Calculated properties

formula & space group & theory & energy by which the lowest direct gap exceeds the band gap with the DD-r2SCANH functional [eV] \\
\hline
NaLi2Cu3Te3 & Imm2 & DD-r²SCANH with spin-orbit coupling & 0.00 \\
Zn3PoBr4 & P1 & DD-r²SCANH with spin-orbit coupling & 0.02 \\
CdAlSbTe & Pmn21 & DD-r²SCANH with spin-orbit coupling & 0.00 \\
BaYIO6 & P312 & DD-r²SCANH with spin-orbit coupling & 0.00 \\
CdBrF & Pnma & DD-r²SCANH with spin-orbit coupling & 0.00 \\
LiAl7Si2N10 & Pca21 & DD-r²SCANH & 0.54 \\
HgZnCl4 & I-4 & DD-r²SCANH with spin-orbit coupling & 0.00 \\
CaMgTe2 & R-3m & DD-r²SCANH with spin-orbit coupling & 0.96 \\
SrSbO2Cl & Cmcm & DD-r²SCANH with spin-orbit coupling & 0.08 \\
LuTiNbO6 & P3 & DD-r²SCANH with spin-orbit coupling & 0.05 \\
BaMgH4 & Cmcm & DD-r²SCANH with spin-orbit coupling & 0.33 \\
YAl2AsSe6 & P1 & DD-r²SCANH with spin-orbit coupling & 0.30 \\